{"compound": "Ca/Si co-substituted wurtzite AlN with cation-site fractions of 16.7% Ca and 16.7% Si", "system": "(0001) film, +1% biaxial strain, Al₃₂Ca₈Si₈N₄₈ SQS cell, homogeneous polarization switching via the h-BN-like structure", "method": "DFT (r2SCAN)", "remark": "not checked against measurements", "ΔE_sw (switching barrier) [meV per formula unit]": 429.2, "energy difference between the reversed and initial states at fixed dopant positions [meV per formula unit]": -6.7, "c-axis spontaneous polarization, half the polarization change on switching [μC cm⁻²]": 122.8}
{"compound": "wurtzite Zn0.67Mg0.33O with In on 4.17% of the cation sites and compensating vacancies on 2.08% of the cation sites", "system": "stress-free, one quasi-random Zn29Mg16In2O48 cell, uniform polarization reversal through the layered hexagonal structure", "method": "HSE06 on r2SCAN+rVV10 geometries", "remark": "not checked against measurements", "ΔE_sw (switching barrier) [meV per formula unit]": 44.0}
{"compound": "polar orthorhombic (Pca21) Hf0.5Zr0.5O2 with Be on 3.12% of the cation sites and compensating vacancies on 1.56% of the O sites", "system": "(111) film at -2% biaxial strain, one quasi-random Zr16Hf15BeO63 cell, uniform polarization reversal with the polar and spacer layers swapping roles", "method": "HSE06 on r2SCAN+rVV10 geometries", "remark": "not checked against measurements", "ΔE_sw (switching barrier) [meV per formula unit]": 28.7}
{"compound": "polar Pca2₁ phase of Hf₀.₂₅Zr₀.₇₅O₂ with 12.5 cat.% Y and compensating vacancies on 3.12% of O sites", "system": "unstressed, a single quasi-random Zr₂₁Hf₇Y₄O₆₂ supercell, uniform P reversal in which polar and spacer layers trade places", "method": "DFT (r2SCAN)", "remark": "not checked against measurements; a more distorted form of the stress-free polar phase is lower", "ΔE_sw (switching barrier) [meV per formula unit]": 29.3, "energy difference between the reversed and initial states at fixed dopant positions [meV per formula unit]": 22.0, "c-axis spontaneous polarization, half the polarization change on switching [μC cm⁻²]": 39.9}
{"compound": "La- and Nb-codoped o-HfO₂ (Pca2₁), La at 6.25% and Nb at 6.25% of the cation sublattice", "system": "(001) thin film, in-plane biaxial strain +2%, one Hf₂₈La₂Nb₂O₆₄ quasirandom supercell, homogeneous ferroelectric switching along the Pbcm path in which O²⁻ penetrates the cation planes", "method": "DFT (r2SCAN)", "remark": "not checked against measurements", "ΔE_sw (switching barrier) [meV per formula unit]": 184.6, "energy difference between the reversed and initial states at fixed dopant positions [meV per formula unit]": 1.9, "c-axis spontaneous polarization, half the polarization change on switching [μC cm⁻²]": 76.0}
{"compound": "Ge- and Ce-codoped o-Hf₀.₅Zr₀.₅O₂ (Pca2₁), Ge at 3.12% and Ce at 3.12% of the cation sublattice", "system": "unstressed, one Hf₁₅Zr₁₅GeCeO₆₄ SQS, uniform polarization inversion, polar → tetragonal → reversed polar", "method": "DFT (r2SCAN)", "remark": "not checked against measurements", "ΔE_sw (switching barrier) [meV per formula unit]": 31.9, "energy difference between the reversed and initial states at fixed dopant positions [meV per formula unit]": -5.4, "c-axis spontaneous polarization, half the polarization change on switching [μC cm⁻²]": 46.3}
{"compound": "La- and W-codoped o-ZrO₂ (Pca2₁), La at 12.5% and W at 6.25% of the cation sublattice", "system": "unstressed, one Zr₂₆La₄W₂O₆₄ SQS, uniform polarization inversion, SA-type oxygen displacement across the cation planes, Pbcm structure on the path", "method": "DFT (PBEsol)", "remark": "not checked against measurements", "ΔE_sw (switching barrier) [meV per formula unit]": 140.2, "energy difference between the reversed and initial states at fixed dopant positions [meV per formula unit]": -4.1, "c-axis spontaneous polarization, half the polarization change on switching [μC cm⁻²]": 73.9}
{"compound": "Be/Ge co-substituted wurtzite GaN with cation-site fractions of 16.7% Be and 16.7% Ge", "system": "stress-free, single Ga₃₂Be₈Ge₈N₄₈ special quasirandom structure, collective polarization reversal through the hexagonal-BN-like intermediate", "method": "DFT-LDA", "remark": "not checked against measurements", "ΔE_sw (switching barrier) [meV per formula unit]": 462.0, "energy difference between the reversed and initial states at fixed dopant positions [meV per formula unit]": 2.0, "c-axis spontaneous polarization, half the polarization change on switching [μC cm⁻²]": 142.5}
{"compound": "wurtzite AlN with 2.08% of the anions replaced by P", "system": "Al₄₈PN₄₇ cell at zero stress, most favorable ferroelectric switching path found without constraints in 48 formula units", "method": "HSE06 on r2SCAN+rVV10 geometries", "remark": "not checked against measurements", "ΔE_sw (switching barrier) [meV per formula unit]": 86.8}
{"compound": "polar orthorhombic ZrO₂ (space group Pca2₁)", "system": "(101) film, ε_biax = +2%, homogeneous ferroelectric switching, oxygen-crossing path, Pbcm intermediate structure", "method": "DFT (PBEsol)", "remark": "not checked against measurements", "ΔE_sw (switching barrier) [meV per formula unit]": 165.7, "c-axis spontaneous polarization, half the polarization change on switching [μC cm⁻²]": 69.9}
{"compound": "polar Pca2₁ phase of Hf₀.₅Zr₀.₅O₂ with 6.25 cat.% Al and F on 3.12% of anion sites", "system": "zero pressure, single Hf₁₅Zr₁₅Al₂O₆₂F₂ SQS realization, lowest switching path found with all atoms free to move independently, 32 f.u.", "method": "DFT-LDA", "remark": "not checked against measurements", "ΔE_sw (switching barrier) [meV per formula unit]": 43.2}
{"compound": "polar orthorhombic (Pca21) ZrO2 with Ge on 6.25% of the cation sites and Ti on 6.25% of the cation sites", "system": "stress-free, one quasi-random Zr28Ge2Ti2O64 cell, uniform polarization reversal through the tetragonal structure", "method": "DFT (r2SCAN)", "remark": "not checked against measurements; the polar phase is strongly distorted", "ΔE_sw (switching barrier) [meV per formula unit]": 20.2, "energy difference between the reversed and initial states at fixed dopant positions [meV per formula unit]": 14.7, "c-axis spontaneous polarization, half the polarization change on switching [μC cm⁻²]": 31.7}
{"compound": "wurtzite ZnO with tin substituted on 4.17% of cation sites and a compensating cation-vacancy concentration of 4.17% of cation sites", "system": "stress-free, single Zn₄₄Sn₂O₄₈ special quasirandom structure, collective polarization reversal through the hexagonal-BN-like intermediate", "method": "DFT (r2SCAN)", "remark": "not checked against measurements", "ΔE_sw (switching barrier) [meV per formula unit]": 67.0, "energy difference between the reversed and initial states at fixed dopant positions [meV per formula unit]": 2.6, "c-axis spontaneous polarization, half the polarization change on switching [μC cm⁻²]": 73.7}
{"compound": "wurtzite AlN doped with 16.7% Fe on the cation sites", "system": "zero pressure, single Al₄₀Fe₈N₄₈ SQS realization, lowest switching path found with all atoms free to move independently, 48 f.u.", "method": "HSE06 on r2SCAN+rVV10 geometries", "remark": "not checked against measurements; an electronic state is unsure", "ΔE_sw (switching barrier) [meV per formula unit]": 83.1}
{"compound": "Ca/Ge co-substituted wurtzite GaN with cation-site fractions of 4.17% Ca and 4.17% Ge", "system": "zero pressure, single Ga₄₄Ca₂Ge₂N₄₈ SQS realization, lowest switching path found with all atoms free to move independently, 48 f.u.", "method": "DFT (PBEsol)", "remark": "not checked against measurements", "ΔE_sw (switching barrier) [meV per formula unit]": 104.3}
{"compound": "polar Pca2₁ phase of Hf₀.₅Zr₀.₅O₂ with 6.25 cat.% La and Cl on 3.12% of anion sites", "system": "zero pressure, single Hf₁₅Zr₁₅La₂O₆₂Cl₂ SQS realization, lowest switching path found with all atoms free to move independently, 32 f.u.", "method": "DFT-LDA", "remark": "not checked against measurements", "ΔE_sw (switching barrier) [meV per formula unit]": 38.6}
{"compound": "Be/Ge co-substituted wurtzite GaN with cation-site fractions of 8.33% Be and 8.33% Ge", "system": "stress-free, single Ga₄₀Be₄Ge₄N₄₈ special quasirandom structure, collective polarization reversal through the hexagonal-BN-like intermediate", "method": "DFT (PBEsol)", "remark": "not checked against measurements", "ΔE_sw (switching barrier) [meV per formula unit]": 431.4, "energy difference between the reversed and initial states at fixed dopant positions [meV per formula unit]": -0.8, "c-axis spontaneous polarization, half the polarization change on switching [μC cm⁻²]": 136.3}
{"compound": "polar Pca2₁ phase of HfO₂ with 3.12 cat.% Mg and compensating vacancies on 1.56% of O sites", "system": "(001) film, +2% biaxial strain, Hf₃₁MgO₆₃ SQS cell, homogeneous polarization switching with polar and spacer layers interchanged", "method": "HSE06 on r2SCAN+rVV10 geometries", "remark": "not checked against measurements; the path passes a structure below both polar states", "ΔE_sw (switching barrier) [meV per formula unit]": 14.6}
{"compound": "La- and Ta-codoped o-HfO₂ (Pca2₁), La at 6.25% and Ta at 6.25% of the cation sublattice", "system": "(001) thin film, in-plane biaxial strain 0%, one Hf₂₈La₂Ta₂O₆₄ quasirandom supercell, homogeneous ferroelectric switching along the Pbcm path in which O²⁻ penetrates the cation planes", "method": "HSE06 on r2SCAN+rVV10 geometries", "remark": "not checked against measurements", "ΔE_sw (switching barrier) [meV per formula unit]": 182.7}
{"compound": "polar Pca2₁ phase of HfO₂ with 6.25 cat.% Eu and compensating vacancies on 1.56% of O sites", "system": "unstressed, a single quasi-random Hf₃₀Eu₂O₆₃ supercell, uniform P reversal in which polar and spacer layers trade places", "method": "DFT (r2SCAN)", "remark": "not checked against measurements; another path to the same state is lower", "ΔE_sw (switching barrier) [meV per formula unit]": 65.7}
{"compound": "polar orthorhombic (Pca21) HfO2 with Y on 6.25% of the cation sites and Ta on 6.25% of the cation sites", "system": "(001) film at -2% biaxial strain, one quasi-random Hf28Y2Ta2O64 cell, lowest unconstrained path found for polarization reversal in 32 formula units", "method": "r2SCAN+rVV10", "remark": "not checked against measurements; the path passes a structure below both polar states", "ΔE_sw (switching barrier) [meV per formula unit]": 33.8}
{"compound": "polar Pca2₁ phase of HfO₂ with 3.12 cat.% Sr and compensating vacancies on 1.56% of O sites", "system": "(001) film, +2% biaxial strain, Hf₃₁SrO₆₃ SQS cell, homogeneous polarization switching with polar and spacer layers interchanged", "method": "DFT (PBEsol)", "remark": "not checked against measurements", "ΔE_sw (switching barrier) [meV per formula unit]": 17.7, "energy difference between the reversed and initial states at fixed dopant positions [meV per formula unit]": 12.8, "c-axis spontaneous polarization, half the polarization change on switching [μC cm⁻²]": 42.7}
{"compound": "wurtzite AlN with Be on 25% of the cation sites and Hf on 25% of the cation sites", "system": "stress-free, one quasi-random Al24Be12Hf12N48 cell, lowest unconstrained path found for polarization reversal in 48 formula units", "method": "r2SCAN+rVV10", "remark": "not checked against measurements", "ΔE_sw (switching barrier) [meV per formula unit]": 51.6}
{"compound": "polar Pca2₁ phase of Hf₀.₂₅Zr₀.₇₅O₂ with 6.25 cat.% Mg and compensating vacancies on 3.12% of O sites", "system": "zero pressure, single Zr₂₃Hf₇Mg₂O₆₂ SQS realization, lowest switching path found with all atoms free to move independently, 32 f.u.", "method": "DFT (PBEsol)", "remark": "not checked against measurements", "ΔE_sw (switching barrier) [meV per formula unit]": 18.3}